DFT results

tetragonal Ca2Ni4RhGe3 in P-4m2; r2SCAN meta-GGA; product of resistivity and electron mean free path along the least favourable axis 28.5 ×10⁻¹⁶ Ω m²; spin polarization P of the electric current 17 %